Compound  Space group  Case  Theory  Remark  Result  experiment
orthorhombic PbMgSe₂ (lead magnesium selenide)  No. 59  -  HSE06+BSE  -  binding energy of the lowest direct exciton 0.240 eV; energy of the lowest bright exciton 1.737 eV  -
monoclinic Li₄CdN₂ (lithium cadmium nitride)  No. 12  +2.4% biaxial strain in the (0001) plane, other dimensions held  HSE06+BSE  -  binding energy of the lowest direct exciton 0.268 eV  -
tetragonal BrCN  No. 107  at 2 GPa  HSE06+BSE  -  binding energy of the lowest direct exciton 1.988 eV; energy of the lowest bright exciton 4.326 eV; reflectance at 589 nm 8.857 %; refractive index at 589 nm 1.847  -
Be2F3I  Cm  -  HSE06+BSE  -  binding energy of the lowest direct exciton 1.524 eV; energy of the lowest bright exciton 4.749 eV; refractive index at 589 nm with excitons 1.652  -
wolframite-type GaNbO₄  -  -  HSE06+BSE  -  binding energy of the lowest direct exciton 0.641 eV; energy of the lowest bright exciton 4.210 eV; refractive index at 589 nm with excitons 2.314  -
rhombohedral HgInN₃O₆  No. 146  -  HSE06+BSE  -  binding energy of the lowest direct exciton 1.363 eV  -
ScInO3  P2/m  -  HSE06+BSE  -  binding energy of the lowest direct exciton 0.983 eV; energy of the lowest bright exciton 2.112 eV  -
triclinic O₁₂Se₄SnTi  No. 2  -  HSE06+BSE  -  binding energy of the lowest direct exciton 1.103 eV; energy of the lowest bright exciton 3.510 eV; refractive index at 589 nm with excitons 2.115  -
body-centered cubic Ar  -  -  HSE06+BSE  -  binding energy of the lowest direct exciton 2.505 eV; energy of the lowest bright exciton 7.674 eV; refractive index at 589 nm with excitons 1.393  Ar (solid, Fm-3m): exciton binding energy 2.36 eV (depends on the exciton model applied), refractive index 1.29 (20 K)
tetragonal SrCdF₄ (strontium cadmium fluoride)  No. 88  -  HSE06+BSE  -  binding energy of the lowest direct exciton 1.350 eV; energy of the lowest bright exciton 5.573 eV; refractive index at 589 nm with excitons 1.549  -
rhombohedral Al₃BGaN₅  No. 160  -  HSE06+BSE  -  binding energy of the lowest direct exciton 0.399 eV; energy of the lowest bright exciton 4.029 eV; refractive index at 589 nm with excitons 2.181  -
rhombohedral B₄CCl₆O  No. 160  -  HSE06+BSE  -  binding energy of the lowest direct exciton 2.360 eV; energy of the lowest bright exciton 3.614 eV; refractive index at 589 nm with excitons 1.877  -
RaCaScNbO6  F-43m  -  HSE06+BSE  -  binding energy of the lowest direct exciton 0.678 eV; refractive index at 589 nm with excitons 2.237  -
hexagonal La₂O₃  -  -  HSE06+BSE  doubtful  binding energy of the lowest direct exciton 0.475 eV; refractive index at 589 nm with excitons 2.201  refractive index 2
tetragonal Cs₄WO₅ (cesium tungsten oxide)  No. 79  -  HSE06+BSE  -  binding energy of the lowest direct exciton 1.174 eV; energy of the lowest bright exciton 3.420 eV; refractive index at 589 nm with excitons 1.889  -
tetragonal Ac₂HfN₂Se₂  No. 139  -  HSE06+BSE  -  binding energy of the lowest direct exciton 0.223 eV; energy of the lowest bright exciton 1.825 eV  -
trigonal RbInMo₂O₈ (rubidium indium molybdenum oxide)  No. 164  -  HSE06+BSE  -  binding energy of the lowest direct exciton 2.472 eV; energy of the lowest bright exciton 3.977 eV; refractive index at 589 nm with excitons 1.806  -
cubic Ne  No. 229  +3% biaxial strain in the (001) plane, other dimensions held  HSE06+BSE  -  binding energy of the lowest direct exciton 4.002 eV; energy of the lowest bright exciton 10.57 eV; refractive index at 589 nm with excitons 1.156  unstrained Ne (solid, Fm-3m): exciton binding energy 4.12 eV (n=1 bulk exciton, J=1/2, gap minus n=1 energy)
tetragonal La₂CrAlO₆ (lanthanum chromium aluminum oxide)  No. 123  -  HSE06+BSE  not the ground state; doubtful  binding energy of the lowest direct exciton 2.097 eV  -
beta-O₇V₂Zn₂  No. 12  +5.4% shear strain between [010] and [100]  HSE06+BSE  -  binding energy of the lowest direct exciton 1.118 eV; energy of the lowest bright exciton 2.939 eV; refractive index at 589 nm with excitons 2.226  -
scheelite-type O₄SiZr  -  at 16 GPa  HSE06+BSE  -  binding energy of the lowest direct exciton 0.776 eV; energy of the lowest bright exciton 5.581 eV; onset of strong absorption (10 per μm) 5.451 eV; reflectance at 589 nm 12.60 %; refractive index at 589 nm 2.100  O4SiZr (zircon, I41/amd) at ambient pressure: refractive index 1.926 (at 589 nm, natural mineral)
monoclinic TlGaCl₆ (thallium gallium chloride)  No. 5  -  HSE06+BSE  -  binding energy of the lowest direct exciton 1.220 eV; energy of the lowest bright exciton 3.072 eV  -
tetragonal CHN  -  at 3 GPa  HSE06+BSE  -  binding energy of the lowest direct exciton 3.156 eV; energy of the lowest bright exciton 5.860 eV; refractive index at 589 nm with excitons 1.738  -
tetragonal Li₂TiF₆ (lithium titanium fluoride)  No. 136  at 3 GPa  G0W0+BSE  -  binding energy of the lowest direct exciton 3.072 eV; energy of the lowest bright exciton 7.187 eV; refractive index at 589 nm with excitons 1.531  -